Simulation summary

the gas-phase dissociation SnMe3(vinyl)⁺ → SnMe2(vinyl)⁺ + CH3 was studied in ωB97M-V//ωB97X-D3(BJ) (remark: not checked against measurements), where its dissociation energy at 0 K equals 0.65 eV.
the gas-phase dissociation AlH(vinyl)⁻ → AlH + C2H3⁻ was studied in ωB97M-V//ωB97X-D3(BJ) (remark: not checked against measurements), where its dissociation energy at 0 K equals 2.62 eV.
Within ωB97M-V//ωB97X-D3(BJ), the gas-phase dissociation GeMeCl3⁺ → GeMeCl2⁺ + Cl (remark: not checked against measurements) is found to have a dissociation energy at 0 K of 0.94 eV.
gas-phase fragmentation of the ReI4⁻ anion to I⁻ and neutral ReI3 was studied in ωB97M-V//ωB97X-D3(BJ) (remark: not checked against measurements), where its dissociation energy at 0 K equals 2.69 eV.
gas-phase fragmentation of the V(O)H3⁻ anion to H⁻ and neutral V(O)H2 was studied in ωB97M-V//ωB97X-D3(BJ) (remark: not checked against measurements), where its dissociation energy at 0 K equals 3.71 eV.
the gas-phase dissociation Hf(MeCp)Me(OMe)⁺ → Hf(MeCp)Me + OCH3⁺ (rearranged) was studied in ωB97M-V//ωB97X-D3(BJ) (remark: not checked against measurements; spin-contaminated), where its dissociation energy at 0 K equals 6.65 eV.
Within ωB97M-V//ωB97X-D3(BJ), the dissociation of gas-phase MoO2Cl(OH)⁺ into MoO2(OH)⁺ and Cl (remark: not checked against measurements) is found to have a dissociation energy at 0 K of 1.97 eV.
the gas-phase dissociation ReF5⁻ → ReF4 + F⁻ was studied in ωB97M-V//ωB97X-D3(BJ) (remark: not checked against measurements), where its dissociation energy at 0 K equals 4.08 eV.
the gas-phase dissociation SiBrI3⁺ (rearranged) → SiBrI2⁺ + I was studied in ωB97M-V//ωB97X-D3(BJ) (remark: not checked against measurements), where its dissociation energy at 0 K equals 0.89 eV.
Within ωB97M-V//ωB97X-D3(BJ), the gas-phase dissociation GaHF⁺ → GaH + F⁺ (remark: not checked against measurements) is found to have a dissociation energy at 0 K of 13.47 eV.
Within ωB97M-V//ωB97X-D3(BJ), the dissociation of gaseous HOCl⁺ into OH and Cl⁺ (remark: not checked against measurements) is found to have a dissociation energy at 0 K of 4.41 eV.
the gas-phase dissociation GeH2(tBu)⁺ → GeH2 + tBu⁺ was studied in ωB97M-V//ωB97X-D3(BJ) (remark: not checked against measurements), where its dissociation energy at 0 K equals 1.40 eV.
Within ωB97M-V//ωB97X-D3(BJ), the gas-phase dissociation SiBr(NMe2)⁺ → Si(NMe2)⁺ + Br (remark: not checked against measurements) is found to have a dissociation energy at 0 K of 1.54 eV.
Within ωB97M-V//ωB97X-D3(BJ), removal of a neutral CO fragment from MnBr(CO)3⁺ in vacuum to leave MnBr(CO)2⁺ (remark: not checked against measurements; far from the other functionals) is found to have a dissociation energy at 0 K of 0.73 eV.
the gas-phase dissociation BCl2(OEt)⁻ → BCl(OEt) + Cl⁻ was studied in ωB97M-V//ωB97X-D3(BJ) (remark: not checked against measurements; the ion is at best metastable; a dipole-bound anion wouldn't show in this basis), where its dissociation energy at 0 K equals 1.25 eV.
Within ωB97M-V//ωB97X-D3(BJ), the gas-phase dissociation CH3OO⁺ → O2 + CH3⁺ (parent molecule: methylperoxyl radical) (remark: not checked against measurements; the ion is at best metastable) is found to have a dissociation energy at 0 K of 0.96 eV.